Calculated properties

At the r2SCAN meta-GGA level, an O vacancy near the interface of amorphous La2O3 on amorphous SiO2 (4.0 Å into the amorphous La2O3 from interface 2, at a site bonded to 4 La) (remark: one site in one model; shallow levels aren't counted; the defect moves or rebonds away from this site; a lower structure may be missing) shows a stable charge state at the VBM of amorphous La$_2$O$_3$ of 2 e and a q at E$_F$ = E$_{CBM}$ of amorphous La$_2$O$_3$ of -1 e.